[r2SCAN+rVV10 with HSE06 band edges] TiAl(101) deposited on wurtzite-structured AlN(11−20): n-type barrier height = 2.51 eV
[r2SCAN+rVV10 with HSE06 band edges] cubic ScB12(110) contact to rhombohedral ZnPtF6(01-12) (remark: this method failed a lab check: a barrier's change between two metals on one substrate): n-type barrier height = 1.82 eV, p-type barrier height = 2.44 eV
[r2SCAN+rVV10 with HSE06 band edges] hexagonal NiSb(10-11) contact to rock-salt KF(100) (remark: this method failed a lab check: a barrier's change between two metals on one substrate): n-type barrier height = 2.90 eV, p-type barrier height = 5.50 eV
[r2SCAN with HSE06 band edges] ErPt3/BAs(001) (remark: this method failed its lab check; 4f levels left out): n-type barrier height = 1.36 eV, p-type barrier height = 0.41 eV
[r2SCAN+rVV10 with HSE06 band edges] monoclinic Ni3Sn4(100) contact to monoclinic As2Te3(100) (remark: this method failed a lab check: a barrier's change between two metals on one substrate): n-type barrier height = 0.18 eV, p-type barrier height = 0.48 eV
[r2SCAN with HSE06 band edges] La5Si3/Si(100), with interfacial Ir (remark: this method failed its lab check): n-type barrier height = 0.44 eV, p-type barrier height = 0.68 eV
[r2SCAN+rVV10 with HSE06 band edges] hexagonal Be(0001) contact to cubic MgS(100) (remark: this method failed a lab check: a barrier's change between two metals on one substrate): n-type barrier height = 2.27 eV, p-type barrier height = 1.57 eV
[r2SCAN with HSE06 band edges] RhSi/InAs(110) (remark: this method failed a lab check: a barrier's change between two contacts on one III–V crystal; this method failed a lab check: a barrier's change between two nitrides or other such compounds on Si or Ge): n-type barrier height = -0.39 eV, p-type barrier height = 0.64 eV